When the reaction C2H5S* → C2H5* + S* at a full inhibitor layer of diethyl sulfide (bound by Et2S → C2H5S* + C2H5*; 2.7 per nm²) on bare W(110) slab (slab cell with a surface area of 1.48 nm²) is calculated with r2SCAN+rVV10, the QTAIM charge of the reacting W atom at the transition state is 0.29 e, the QTAIM charge of the reacting S atom at the transition state is -0.78 e and the QTAIM charge of the reacting C atom at the transition state is -0.20 e.